Q: What does LDA (VWN) give for Hf₂OsAl₃ [P6₃/mmc]?
A: The density of states within about 0.4 eV of the Fermi level is 0.660 states/eV per atom.

Task: estimate the DFT (r2SCAN) result for FeNi₉Zn₂ [P4/mmm] (-3% biaxial strain in the (001) plane, other dimensions held).
Answer: density of states within about 0.4 eV of the Fermi level 0.698 states/eV per atom, spin polarisation near the Fermi level -46.16 % and largest spin moment on one atom 2.994 μB

Task: estimate the DFT (LDA) result for RhGe2 [Fm-3m].
Answer: elastic constant C44 20.03 GPa, Poisson's ratio (Hill average) 0.441, longitudinal speed of sound in a polycrystal 4.558 km/s, transverse speed of sound in a polycrystal 1.485 km/s and elastic Debye temperature 197.7 K

Task: estimate the DFT (PBEsol) result for tetragonal CaWO₄ (+2.25% shear strain between [110] and [001]).
Answer: calculated smallest direct gap 3.993 eV

Q: What does SCAN give for Rb₂SnH₅F [I4mm]?
A: The mean electron effective mass is 0.52 electron masses.

Q: What does DFT (r2SCAN) give for Sr₂Ta₂O₇ [Cmc2₁] (+1.5% uniaxial strain along [010], other dimensions held)?
A: The mean distance to the nearest neighbour is 2.053 Å, the shortest distance from O to its first shell of neighbours is 1.873 Å and the longest distance from O to its first shell of neighbours is 2.169 Å.

Task: estimate the MACE-MPA-0 (machine-learned potential) result for Ta2CrFe [P42/mmc].
Answer: formation energy -0.14 eV per atom

Q: What does PBEsol+D3(BJ) give for Bi3InS6 [R-3m] (R-3m order with 17% unlike pairs) (remark: doubtful: it includes the strain energy of another functional's geometry)?
A: The formation energy is -0.59 eV per atom.

Task: estimate the DFT (PBEsol) result for TiFeSi₂ [Fm3̄m] (remark: doubtful: the cell is unstable against strain in DFT).
Answer: elastic constant C11 154.1 GPa, elastic constant C12 169.2 GPa and elastic constant C44 -65.97 GPa

Task: estimate the rev-vdW-DF2 result for GeC [P6₃/mmc] (-1.2% uniaxial strain along [0001]).
Answer: volume 15.9 Å³ per atom

Task: estimate the AM05 result for Zr₃Ge₄ [Cmcm].
Answer: density of states within about 0.4 eV of the Fermi level 0.420 states/eV per atom

Task: estimate the DFT (r2SCAN) result for Hf₃Nb₂C₃N₂ [I4/mmm].
Answer: formation energy -1.29 eV per atom

Task: estimate the hybrid DFT (HSE06) result for Ta₃Pd₂PtIn₃ [P6̄2m].
Answer: volume 17.7 Å³ per atom

Q: What does DFT (r2SCAN) give for C₆H₁₀N₂O₄ [Ibam] (at 6 GPa)?
A: The calculated band gap is 1.56 eV.

Q: What does PET-OMat-S (machine-learned potential) give for Li₈In [I4/mmm] (remark: doubtful: it relaxed to a cell whose proportions differ from the given one's by over 8%)?
A: The volume is 19.2 Å³ per atom.

Q: What does r²SCAN-L give for HfVMo₂N₄ [P3m1] (-0.5% biaxial strain in the (0001) plane) (remark: doubtful: the average over energy may be far from the value at the Fermi level itself, and can even change the other way)?
A: The density of states within about 0.2 eV of the Fermi level is 0.460 states/eV per atom.

Task: estimate the hybrid DFT (HSE06) result for Sc₆SnGeN [F4̄3m].
Answer: density of states within about 0.2 eV of the Fermi level 0.658 states/eV per atom

Task: estimate the vdW-DF2 result for Al₅N₃As₂ [C2] (remark: doubtful: it includes the strain energy of another functional's geometry).
Answer: formation energy -1.01 eV per atom

Q: What does GAM give for Pb₂MgSbBi [Cmc2₁] (remark: doubtful: it relaxed to a cell whose proportions differ from the given one's by over 8%; without LO-TO splitting)?
A: The highest zone-center phonon frequency is 201 cm⁻¹.

Task: estimate the WC result for Ge₃SeTe₂ [I4/mmm].
Answer: lowest optical phonon at the zone centre (negative if imaginary) -93.96 cm⁻¹

Task: estimate the DFT (r2SCAN) result for Cs₂GaInI₆ [P4/mmm].
Answer: density of states within about 0.2 eV of the Fermi level 0.215 states/eV per atom

Task: estimate the GFN1-xTB (tight binding) result for Ru₇Al [Fm3̄m] (+2.25% shear strain between [110] and [001]).
Answer: energy relative to the unstrained cell 3.642 meV/atom and shear stress 3.845 GPa

Task: estimate the hybrid DFT (HSE06) result for CsRb₃Cu₂Sn₂ [Pm].
Answer: density of states within about 0.2 eV of the Fermi level 0.490 states/eV per atom

Q: What does DFT (LDA) give for antiperovskite Co₃CuN?
A: The calculated band gap is 0.00 eV.

Task: estimate the LDA+SOC result for MnSe2 [P-3m1] (spins parallel).
Answer: largest spin moment on one atom 2.633 μB and largest orbital moment on one atom, in size 0.027 μB
Experimentally, MnSe2 (cubic, Pa-3) has an ordered moment of 5 μB (for Mn, 4.2 K).

Q: What does DFT (LDA) give for Cr₆GaGe [Pm3̄]?
A: The calculated band gap is 0.00 eV.

Q: What does DFT (r2SCAN) give for Ru4Cu3Al3 [Cm] (+1.6% biaxial strain in the (001) plane)?
A: The lattice constant a is 15.52 Å, the lattice constant b is 2.936 Å, the lattice constant c is 5.936 Å, the density is 8.483 g/cm³, the mean distance to the nearest neighbour is 2.554 Å and the shortest distance from Ru to its first shell of neighbours is 2.555 Å.

Q: What does rev-vdW-DF2 give for SnSTe [Aem2]?
A: The calculated band gap is 0.00 eV.

Q: What does DFT (PBEsol) give for Ta₂VFe₃ [R3̄m] (spins 120° order)?
A: The largest spin moment on one atom is 0.000 μB.

Q: What does PET-MAD-S 1.6 (machine-learned potential) give for Y₃CuAg₂Ga₃ [P6̄2m]?
A: The shear modulus (Hill average) is 36.16 GPa, the Young's modulus (Hill average) is 94.23 GPa, the elastic constant C11 is 113.0 GPa, the elastic constant C12 is 50.91 GPa, the elastic constant C13 is 67.69 GPa and the elastic constant C33 is 123.1 GPa.

Task: estimate the HSE06+D3(BJ) result for VHfTaS₆ [R3].
Answer: largest spin moment on one atom 1.802 μB

Q: What does DFT (r2SCAN) give for Ta₂Nb₂SiC₂ [R3m] (+1.2% biaxial strain in the (0001) plane) (remark: doubtful)?
A: The energy relative to the unstrained cell is 3.146 meV/atom.